Q: What does GGA-PBE give for the (110) surface of NiFe [P4/mmm] (6.9 Å film)?
A: The density of states within about 0.2 eV of the Fermi level is 1.174 states/eV per atom, the spin polarisation near the Fermi level is -69.38 % and the largest spin moment on one atom is 2.972 μB.

Q: What does PBE+D3 give for Al3 As1 P2 [Cm]?
A: The formation energy is -0.6 eV/atom.

Q: What does PET-MAD-S 1.6 (machine-learned potential) give for Au substituting for Ag in AgAl3 [C2/m] (1 in 9)?
A: The substitution energy is -0.5 eV.

Q: What does GGA-PBEsol give for a neutral vacancy on the Mo sublattice in C14 Be2Mo [P63/mmc] (36-atom cell) (remark: doubtful: the result may have an error that comes from the set-up or the analysis)?
A: The mean outward shift of the defect site's first shell of neighbours is 0.023 Å.